| Compound | System | Functional | Remark | C_Q (e²qQ/h) of ¹⁷O [MHz] |
|---|---|---|---|---|
| amorphous InGaZnO4 | O atom (bonded to 2 In, 1 Ga and 1 Zn; 3.26 Å from the defect) at an O vacancy (charge 0; the missing O was bonded to 1 Ga and 3 Zn; nearest metals Zn at 1.7 Å, Zn at 1.8 Å, Ga at 1.8 Å, Zn at 2.6 Å and In at 3.4 Å) | HSE06 on r2SCAN geometries | such values missed their lab check; a learned potential made the glass; the sign means little, as η is near 1 | -1.12 |